PBE+D3(BJ) run on Hf3S5Te (R3), two-dimensional crystal, 2L finished: average nearest-neighbor distance = 2.578 angstrom, geometric thickness (center to center of the outermost atoms) = 9.445 angstrom, average layer-to-layer distance = 6.098 angstrom
r2SCAN run on K2NiF4-type VSr2O4(001) surface, d_slab = 6.3 Å finished: average nearest-neighbor distance = 2.133 angstrom, geometric slab thickness excluding atomic radii = 3.956 angstrom, minimum distance between any two atoms = 1.897 angstrom
PBE run on TaAlN2O(010) surface (Cc), d_slab = 12.2 Å finished: average nearest-neighbor distance = 1.819 angstrom, geometric slab thickness excluding atomic radii = 10.70 angstrom, minimum distance between any two atoms = 1.734 angstrom
PBE+D3(BJ) run on ordered MoS0.5Se1.5 (P2/m), two-dimensional crystal, 3L finished: average nearest-neighbor distance = 2.463 angstrom, geometric thickness (center to center of the outermost atoms) = 16.02 angstrom, average layer-to-layer distance = 6.313 angstrom
PBEsol run on Ti2CN(100) surface (Pmmn), d_slab = 6.0 Å finished: average nearest-neighbor distance = 1.987 angstrom, geometric slab thickness excluding atomic radii = 4.547 angstrom, minimum distance between any two atoms = 1.950 angstrom
PBEsol run on FeSi-type chromium monosilicide(001) surface, d_slab = 11.4 Å (remark: doubtful) finished: average nearest-neighbor distance = 2.306 angstrom, geometric slab thickness excluding atomic radii = 9.996 angstrom, minimum distance between any two atoms = 2.214 angstrom
PBE+D3(BJ) run on ZrPbS2F2 (P4mm), two-dimensional crystal, 2L finished: average nearest-neighbor distance = 2.427 angstrom, geometric thickness (center to center of the outermost atoms) = 12.70 angstrom, average layer-to-layer distance = 7.849 angstrom
PBE run on Ti4C3N(11-20) surface (R-3m), d_slab = 6.1 Å finished: average nearest-neighbor distance = 2.005 angstrom, geometric slab thickness excluding atomic radii = 4.537 angstrom, minimum distance between any two atoms = 1.978 angstrom
PBE run on zinc-blende CuCl (F-43m), (110) surface, 5.8 Å film (remark: doubtful: the cells may differ in a second way, such as a distortion that only some of them made, so their differences needn't come from the stated change) finished: average nearest-neighbor distance = 2.262 angstrom, geometric slab thickness excluding atomic radii = 4.346 angstrom, minimum distance between any two atoms = 2.236 angstrom
PBE run on PdPt, (100) slab, approx. thickness: 9 Å, orientation: {111} (parent cubic basis), substitution: Au for outermost Pd finished: average nearest-neighbor distance = 2.772 angstrom, geometric thickness (center to center of the outermost atoms) = 7.270 angstrom, distance from a substituent to the closest unsubstituted atom of the slab = 2.800 angstrom
PBEsol run on Ti2ZrN3(110) surface (I4/mmm), d_slab = 4.4 Å finished: average nearest-neighbor distance = 2.086 angstrom, geometric slab thickness excluding atomic radii = 2.225 angstrom, minimum distance between any two atoms = 2.051 angstrom
PBE+D3(BJ) run on niobium(IV) selenide (P63/mmc), two-dimensional crystal, 4L finished: average nearest-neighbor distance = 2.593 angstrom, geometric thickness (center to center of the outermost atoms) = 22.36 angstrom, average layer-to-layer distance = 6.328 angstrom
PBEsol run on Al3Cu2(001) surface (Immm), d_slab = 20.8 Å finished: average nearest-neighbor distance = 2.630 angstrom, geometric slab thickness excluding atomic radii = 19.47 angstrom, minimum distance between any two atoms = 2.608 angstrom
PBEsol run on Ta2TiC3 (I4/mmm), (110) surface, 8.8 Å film finished: average nearest-neighbor distance = 2.108 angstrom, geometric slab thickness excluding atomic radii = 6.697 angstrom, minimum distance between any two atoms = 2.040 angstrom
PBE run on CuAl(10-11) surface (R-3m), d_slab = 7.2 Å finished: average nearest-neighbor distance = 2.481 angstrom, geometric slab thickness excluding atomic radii = 5.941 angstrom, minimum distance between any two atoms = 2.473 angstrom
PBEsol run on CuCoSi4(11-20) surface (R-3m), d_slab = 7.7 Å finished: average nearest-neighbor distance = 2.308 angstrom, geometric slab thickness excluding atomic radii = 6.072 angstrom, minimum distance between any two atoms = 2.249 angstrom
PBEsol run on Pt3Co2Fe(110) surface (P4/mmm), d_slab = 7.5 Å finished: average nearest-neighbor distance = 2.546 angstrom, geometric slab thickness excluding atomic radii = 5.611 angstrom, minimum distance between any two atoms = 2.515 angstrom
PBE run on ordered In0.5Ga0.5N(010) surface (Pmc21), d_slab = 11.8 Å finished: average nearest-neighbor distance = 2.001 angstrom, geometric slab thickness excluding atomic radii = 9.684 angstrom, minimum distance between any two atoms = 1.954 angstrom
PBE run on TiO2(B) (C2/m), (100) surface, 17.6 Å film finished: average nearest-neighbor distance = 1.856 angstrom, geometric slab thickness excluding atomic radii = 16.05 angstrom, minimum distance between any two atoms = 1.735 angstrom
PBEsol run on gallium monoarsenide, (10-10) slab, about 10 Å thick, with antimony in place of the outermost arsenic finished: average nearest-neighbor distance = 2.467 angstrom, geometric thickness (center to center of the outermost atoms) = 9.107 angstrom, distance from a substituent to the closest unsubstituted atom of the slab = 2.557 angstrom
r2SCAN run on MgZnSSe (R3m), (11-20) surface, 8.1 Å film finished: average nearest-neighbor distance = 2.358 angstrom, geometric slab thickness excluding atomic radii = 6.689 angstrom, minimum distance between any two atoms = 2.275 angstrom
PBEsol run on PdLi(11-20) surface (P-6m2), d_slab = 6.9 Å finished: average nearest-neighbor distance = 2.580 angstrom, geometric slab thickness excluding atomic radii = 6.020 angstrom, minimum distance between any two atoms = 2.495 angstrom
PBE+D3(BJ) run on NbW3Se2Te6 (Pm), two-dimensional crystal, 2L finished: average nearest-neighbor distance = 2.683 angstrom, geometric thickness (center to center of the outermost atoms) = 24.02 angstrom, average layer-to-layer distance = 13.32 angstrom
PBEsol run on AlBN2(010) surface (Pmc21), d_slab = 10.0 Å finished: average nearest-neighbor distance = 1.657 angstrom, geometric slab thickness excluding atomic radii = 8.169 angstrom, minimum distance between any two atoms = 1.558 angstrom
r2SCAN run on CsCl-type TiRu(110) surface, d_slab = 8.6 Å finished: average nearest-neighbor distance = 2.593 angstrom, geometric slab thickness excluding atomic radii = 6.507 angstrom, minimum distance between any two atoms = 2.528 angstrom
PBE run on CuZnS2 (Pmc21), (010) surface, 6.5 Å film finished: average nearest-neighbor distance = 2.252 angstrom, geometric slab thickness excluding atomic radii = 4.689 angstrom, minimum distance between any two atoms = 2.232 angstrom
PBE run on Ni2PtFe(11-20) surface (P-6m2), d_slab = 7.9 Å finished: average nearest-neighbor distance = 2.470 angstrom, geometric slab thickness excluding atomic radii = 6.790 angstrom, minimum distance between any two atoms = 2.412 angstrom
PBEsol run on ordered Hf0.5Ti0.5GeSi(110) surface (F222), d_slab = 4.3 Å finished: average nearest-neighbor distance = 2.527 angstrom, geometric slab thickness excluding atomic radii = 3.261 angstrom, minimum distance between any two atoms = 2.471 angstrom
PBEsol run on SnFe3(110) surface (Fm-3m), d_slab = 4.2 Å finished: average nearest-neighbor distance = 2.467 angstrom, geometric slab thickness excluding atomic radii = 2.880 angstrom, minimum distance between any two atoms = 2.383 angstrom
PBEsol run on Pt3Ge(010) surface (C2/m), d_slab = 11.7 Å finished: average nearest-neighbor distance = 2.478 angstrom, geometric slab thickness excluding atomic radii = 11.09 angstrom, minimum distance between any two atoms = 2.395 angstrom
LDA run on ordered In0.6Ga0.4P0.6As0.4(010) surface (Imm2), d_slab = 8.1 Å finished: average nearest-neighbor distance = 2.431 angstrom, geometric slab thickness excluding atomic radii = 6.765 angstrom, minimum distance between any two atoms = 2.315 angstrom
PBE run on rock-salt NbC (Fm-3m), (001) surface, 6.7 Å film finished: average nearest-neighbor distance = 2.169 angstrom, geometric slab thickness excluding atomic radii = 4.608 angstrom, minimum distance between any two atoms = 2.090 angstrom